Within r²SCAN, a technetium dopant on a silicon site in β-silicon nitride (P6<sub>3</sub>/m) (spin magnetic moments of 1 and 2 μB in charge states +2 and +1, respectively) (remark: one charge would lose its carrier to a band; from an extrapolated curve; such barriers missed their lab check, and real ones can be far lower) is found to have a nonradiative hole capture barrier in the Marcus approximation, charge state +1 before capture of 0.22 eV.
A selenium-on-zinc antisite in zinc-blende ZnSe (spin magnetic moments of 0 and 1 μB in charge states +2 and +1, respectively) was studied in HISS (remark: a lower electronic state was found; the carrier changes its orbital on the way; such barriers missed their lab check, and real ones can be far lower), where its Marcus-theory energy barrier to electron capture, initial charge +2 equals 0.77 eV, its classical hole capture barrier at charge +1 from the configuration coordinate diagram equals 0.10 eV and its nonradiative hole capture barrier in the Marcus approximation, charge state +1 before capture equals 0.10 eV.
Within r²SCAN, Sb on Hf's site in HfSiO4 (I41/amd) (net spin 0 μB at charge +1 and 1 μB at charge 0) (remark: one charge is never the lowest (negative U); such barriers missed their lab check, and real ones can be far lower) is found to have a Marcus-theory energy barrier to electron capture, initial charge +1 of 1.02 eV, a classical hole capture barrier at charge 0 from the configuration coordinate diagram of 0.45 eV and a nonradiative hole capture barrier in the Marcus approximation, charge state 0 before capture of 0.31 eV.
A platinum dopant on a zirconium site in monoclinic zirconia (spin magnetic moments of 2 and 1 μB in charge states +2 and +1, respectively) was studied in HSE (remark: the same atoms are lower as another defect; the host also self-traps holes; from an extrapolated curve; such barriers missed their lab check, and real ones can be far lower), where its nonradiative hole capture barrier in the Marcus approximation, charge state +1 before capture equals 0.08 eV.
Within HISS, Re on Mg's site in MgO (Fm-3m) (net spin 3 μB at charge +2 and 2 μB at charge +1) (remark: the carrier changes its orbital on the way; such barriers missed their lab check, and real ones can be far lower) is found to have a Marcus-theory energy barrier to electron capture, initial charge +2 of 1.04 eV, a classical hole capture barrier at charge +1 from the configuration coordinate diagram of 1.78 eV and a nonradiative hole capture barrier in the Marcus approximation, charge state +1 before capture of 1.67 eV.
An yttrium dopant on a calcium site in calcium fluoride (Fm-3m) (overall spin moment 1 μB when the defect charge is 0, 0 μB when it is -1, metastable arrangement when it is -1) was studied in r²SCAN (remark: one charge is never the lowest (negative U); one charge would lose its carrier to a band; from an extrapolated curve; such barriers missed their lab check, and real ones can be far lower), where its Marcus-theory energy barrier to electron capture, initial charge 0 equals 0.49 eV.
Within DD-r²SCAN, a boron-on-nitrogen antisite in c-boron nitride (spin magnetic moments of 2 and 1 μB in charge states 0 and -1, respectively) (remark: the spin is unsure; such barriers missed their lab check, and real ones can be far lower) is found to have a nonradiative hole capture barrier in the Marcus approximation, charge state -1 before capture of 1.39 eV.
A chromium dopant on a titanium site in anatase titanium dioxide (I4<sub>1</sub>/amd) (spin magnetic moments of 2 and 3 μB in charge states 0 and -1, respectively) was studied in r²SCAN (remark: the carrier changes its orbital on the way; the host also self-traps holes; such barriers missed their lab check, and real ones can be far lower), where its nonradiative hole capture barrier in the Marcus approximation, charge state -1 before capture equals 0.08 eV.
A tellurium dopant on an oxygen site in c-indium oxide (spin magnetic moments of 0 and 1 μB in charge states +2 and +1, respectively) was studied in HISS (remark: one charge is never the lowest (negative U); the host also self-traps holes; from an extrapolated curve; such barriers missed their lab check, and real ones can be far lower), where its nonradiative hole capture barrier in the Marcus approximation, charge state +1 before capture equals 0.48 eV.
Within DD-r²SCAN, the indium-platinum pair (In<sub>Si</sub>–Pt<sub>Si</sub>) in diamond cubic silicon (spin magnetic moments of 1 and 0 μB in charge states 0 and -1, respectively) (remark: other motions may carry the capture; such barriers missed their lab check, and real ones can be far lower) is found to have a nonradiative hole capture barrier in the Marcus approximation, charge state -1 before capture of 0.50 eV.
Within r²SCAN, a tungsten monovacancy in 2H-tungsten diselenide (overall spin moment 2 μB when the defect charge is 0, 3 μB when it is -1, metastable arrangement when it is 0) (remark: the spin is unsure; the carrier changes its orbital on the way; such barriers missed their lab check, and real ones can be far lower) is found to have a Marcus-theory energy barrier to electron capture, initial charge 0 of 1.91 eV and a nonradiative hole capture barrier in the Marcus approximation, charge state -1 before capture of 0.19 eV.
Within DD-r²SCAN, an oxygen–zirconium divacancy (V<sub>O</sub>–V<sub>Zr</sub>) in HZO (Pc) (O site, 1 Hf + 2 Zr neighbours at a mean 2.11 Å, net moment 0 μB at charge 0 and 1 μB at charge -1) (remark: one charge is never the lowest (negative U); the carrier changes its orbital on the way; the host also self-traps holes; from an extrapolated curve; such barriers missed their lab check, and real ones can be far lower) is found to have a nonradiative hole capture barrier in the Marcus approximation, charge state -1 before capture of 0.24 eV.
Nickel in an interstitial position in monoclinic hafnium oxide (spin magnetic moments of 1 and 0 μB in charge states -1 and -2, respectively) was studied in HSE (remark: one charge is never the lowest (negative U); a lower electronic state was found; one vibration describes it poorly; the host also self-traps holes; such barriers missed their lab check, and real ones can be far lower), where its nonradiative hole capture barrier in the Marcus approximation, charge state -2 before capture equals 2.07 eV.
The sulfur-vacancy pair (S<sub>O</sub>–V<sub>O</sub>) in wurtzite zinc oxide (P6<sub>3</sub>mc) (spin magnetic moments of 1 and 0 μB in charge states +1 and 0, respectively) was studied in HSE (remark: one charge is never the lowest (negative U); such barriers missed their lab check, and real ones can be far lower), where its Marcus-theory energy barrier to electron capture, initial charge +1 equals 0.00 eV, its classical hole capture barrier at charge 0 from the configuration coordinate diagram equals 0.06 eV and its nonradiative hole capture barrier in the Marcus approximation, charge state 0 before capture equals 0.03 eV.
Within HISS, Au on Sn's site in rutile SnO2 (P42/mnm) (net spin 0 μB at charge +1 and 1 μB at charge 0) (remark: such barriers missed their lab check, and real ones can be far lower) is found to have a Marcus-theory energy barrier to electron capture, initial charge +1 of 0.03 eV, a classical hole capture barrier at charge 0 from the configuration coordinate diagram of 0.26 eV and a nonradiative hole capture barrier in the Marcus approximation, charge state 0 before capture of 0.21 eV.
Sb on Si's site next to a vacancy of Si in zinc-blende SiGe (F-43m) (an ordered alloy, net spin 1 μB at charge 0 and 2 μB at charge -1) was studied in HSE (remark: the same atoms are lower as another defect; the spin is unsure; such barriers missed their lab check, and real ones can be far lower), where its Marcus-theory energy barrier to electron capture, initial charge 0 equals 0.52 eV and its nonradiative hole capture barrier in the Marcus approximation, charge state -1 before capture equals 0.34 eV.
Sb on Y's site in cubic Y2O3 (Ia-3) (on the Y site with 6 O neighbours at a mean 2.28 Å, net spin 0 μB at charge -2 and 1 μB at charge -3) was studied in HISS (remark: it has rearranged away from the named sites; one charge is never the lowest (negative U); one vibration describes it poorly; from an extrapolated curve; such barriers missed their lab check, and real ones can be far lower), where its Marcus-theory energy barrier to electron capture, initial charge -2 equals 0.38 eV.
The lithium-fluorine pair (Li<sub>Ga</sub>–F<sub>i</sub>) in wurtzite gallium nitride (P6<sub>3</sub>mc) (spin magnetic moments of 1 and 0 μB in charge states 0 and -1, respectively) was studied in r²SCAN (remark: the same atoms are lower as another defect; from an extrapolated curve; such barriers missed their lab check, and real ones can be far lower), where its Marcus-theory energy barrier to electron capture, initial charge 0 equals 0.86 eV, its classical hole capture barrier at charge -1 from the configuration coordinate diagram equals 0.02 eV and its nonradiative hole capture barrier in the Marcus approximation, charge state -1 before capture equals 0.00 eV.
The magnesium-vacancy pair (Mg<sub>Al</sub>–V<sub>Al</sub>) in wurtzite aluminum nitride (P6<sub>3</sub>mc) (spin magnetic moments of 3 and 2 μB in charge states -1 and -2, respectively) was studied in r²SCAN (remark: the spin is unsure; the pair isn't bound at some charges; such barriers missed their lab check, and real ones can be far lower), where its nonradiative hole capture barrier in the Marcus approximation, charge state -2 before capture equals 0.81 eV.
Within HSE, a sulfur dopant on an oxygen site in α-quartz germanium dioxide (overall spin moment 0 μB when the defect charge is +2, 1 μB when it is +1, metastable arrangement when it is +1) (remark: it has rearranged away from the named sites; the same atoms are lower as another defect; the carrier changes its orbital on the way; such barriers missed their lab check, and real ones can be far lower) is found to have a Marcus-theory energy barrier to electron capture, initial charge +2 of 0.12 eV, a classical hole capture barrier at charge +1 from the configuration coordinate diagram of 0.51 eV and a nonradiative hole capture barrier in the Marcus approximation, charge state +1 before capture of 0.30 eV.
Within HSE, the carbon-phosphorus pair (C<sub>O</sub>–P<sub>Si</sub>) in quartz (silica) (P3<sub>2</sub>21) (spin magnetic moments of 2 and 1 μB in charge states +1 and 0, respectively) (remark: such barriers missed their lab check, and real ones can be far lower) is found to have a Marcus-theory energy barrier to electron capture, initial charge +1 of 1.92 eV, a classical hole capture barrier at charge 0 from the configuration coordinate diagram of 0.77 eV and a nonradiative hole capture barrier in the Marcus approximation, charge state 0 before capture of 0.65 eV.
Within HSE, Ir on Ti's site in tetragonal SrTiO3 (I4/mcm) (net spin 2 μB at charge +1 and 1 μB at charge 0) (remark: the carrier changes its orbital on the way; depends on the cell's size; may include a distortion of the host itself; such barriers missed their lab check, and real ones can be far lower) is found to have a Marcus-theory energy barrier to electron capture, initial charge +1 of 0.20 eV and a nonradiative hole capture barrier in the Marcus approximation, charge state 0 before capture of 0.16 eV.
Pt on Ga's site in zinc-blende GaP (F-43m) (net spin 2 μB at charge +1 and 3 μB at charge 0) was studied in DD-r²SCAN (remark: the spin is unsure; such barriers missed their lab check, and real ones can be far lower), where its nonradiative hole capture barrier in the Marcus approximation, charge state 0 before capture equals 0.10 eV.
Within HISS, interstitial H next to interstitial O in β-Ga2O3 (C2/m) (net spin 0 μB at charge +1 and 1 μB at charge 0) (remark: a lower electronic state was found; one charge is never the lowest (negative U); one vibration describes it poorly; the host also self-traps holes; from an extrapolated curve; such barriers missed their lab check, and real ones can be far lower) is found to have a nonradiative hole capture barrier in the Marcus approximation, charge state 0 before capture of 0.06 eV.